Simulation summary

* threefold-coordinated N adjacent to Nb in 3 nm HfO2 on 1 nm SiO2: VASP (PBEsol, Makov-Payne) log₁₀ of the V_th drift in mV -0.386, log10 gate leakage (A/cm^2) -2.16, log10 of the RTN magnitude in µV 2.13